Hf16Ni31InAl16 (I-43m) by DFT (r2SCAN) -> volume per atom 14 Å³ per atom
BiScS3 (Pnma) by HSE06+D3 -> magnetization M 0.0 μ_B/atom
Ba2MgSi2O7 (P-421m) by a search for surface states (r²SCAN) (remark: may differ on a face or cut of like energy) -> calculated extent of occupied surface states into the band gap 0.13 eV
AgMoO3 (R-3c) by DFT (r2SCAN) -> maximum local moment m_max 0.11 μ_B, magnetization 0.04 T, absolute value of the spin polarization at E_F 8 %
Ti2Ru8AlSi5 (P4/mmm) by DFT (r2SCAN) -> magnetization M 0.0 μ_B/atom
ZrTe (P-6m2) by DFT (r2SCAN) -> B_0 100 GPa
ScZrNi6 (P-6m2) by DFT (r2SCAN) -> formation energy -0.4 eV per atom
Ra2Ba2O(O2)3 (Cmmm) by G0W0 from r²SCAN -> one-shot GW band gap 4.30 eV
ScZrSi3Cl(0 1 0) slab (Cmcm) by DFT (r2SCAN) -> workfunction 3.5 eV
K6FeSi8 (P-1) by hybrid DFT (HSE06) -> calculated E_g 1.2 eV
BaCuInS3 (Pmn21) by r²SCAN+rVV10 -> mass density 4.69 g/cc, decomposition energy ΔE_d (compound minus competing phases) 89 meV/atom, cohesive energy 4.21 eV per atom
CdInGaGeN4 (I-4), neutral vacancy on the Ga sublattice (VGa), gallium-rich environment by DFT (r2SCAN) -> energy of formation 7.4 eV